{"formula": "O vacancy with 2 neighboring O replaced by 2 N, near the a-HfO2/a-In3GaZn2O8 interface", "case": "0.5 angstroms inside the In3GaZn2O8 (amorphous) from interface 1", "xc": "HISS", "remark": "one site in one model; the glass itself may hold the carrier; the defect moves or rebonds away from this site; a nearby site is lower; a lower state of another sort isn't counted; the same calculation in HSE06 missed its lab check", "E(+4/0) − EV, with EV of amorphous In3GaZn2O8 [eV]": 2.66}
{"formula": "defect complex of Al_In and H near the interface of amorphous Al2O3 on amorphous In3GaZn2O8", "case": "0.1 angstroms inside the Al2O3 (amorphous) from interface 1", "xc": "DFT (r2SCAN)", "remark": "one site in one model; one charge is only metastable; the glass itself may hold the carrier; includes a wider rearrangement of the stack; its depth differs with its charge; the same calculation in HSE06 missed its lab check", "E(+3/+1) − EV, with EV of amorphous In3GaZn2O8 [eV]": -0.24, "E(+2/+1) − EV, with EV of amorphous In3GaZn2O8 [eV]": -0.45}